Computed values

r²SCAN+U predicts that YNi2InO7 in P4122 has a total magnetic moment per atom of 0.00 μB per atom.

r²SCAN+rVV10 predicts that the (114) face of NaPbAt₃ in #44 has an E_surf of 0.23 J/m2.

r2SCAN meta-GGA predicts that LiTaFe2Si2 in P-3m1 has an atomic volume of 13.4 Å³ per atom.

a learned potential, harmonic, on a structure that the potential relaxed and DFT didn't predicts that PbYInSe₄ in #74 has a lowest zone-center optical phonon frequency (MLIP, imaginary shown as negative) of -22 cm^-1, an ω_max(Γ) (MLIP, no LO-TO splitting) of 208 cm^-1, a minimum phonon frequency over cell-doubling q-points with a machine-learned interatomic potential (negative values denote imaginary frequencies) of 12 cm^-1, a frequency of the most unstable phonon mode with a machine-learned interatomic potential (negative, or 0 if all modes are stable) of -22 cm^-1 and a highest phonon wavenumber calculated with a machine-learning force field of 219 cm^-1.

HSE06 hybrid DFT predicts that LiMg₆Ga₂AlTe₉ in #21 has a calculated SOC-corrected band gap of 1.03 eV.

r²SCAN+rVV10 predicts that ZrSiSe (zirconium silicon selenide) in #129 has a bulk modulus B0 of 107 GPa. In experiments on ZrSiSe (P4/nmm), the bulk modulus is 80 GPa (tetragonal P4/nmm, 298 K, Birch-Murnaghan fit, B0' = 16, high-pressure synchrotron XRD).

r²SCAN+rVV10 gives Al₇As₃S₆ in #36 a total magnetic moment per atom of 0.00 μB per atom.

r2SCAN meta-GGA gives Pr₂MgNiO₆ in #186 a volumetric mass density of 6.69 g/cc.

SCAN gives Ru₂O₃F in #38 a volumetric mass density of 6.84 g/cc and a DOS at EF of 0.33 per eV per atom.

strained cells' levels (r²SCAN, without spin-orbit coupling) predicts that Y₃AgCuAuTe₆ in #156 has a deformation potential constant for holes of 1.8 eV.

r2SCAN meta-GGA gives Mg₂GeSiN₄ in #31 an atomic volume of 11.1 Å³ per atom.

r2SCAN meta-GGA predicts that the (101̄4) face of ReB₃ (rhenium triboride) in #194 has an E_vac − EF of 5.27 eV.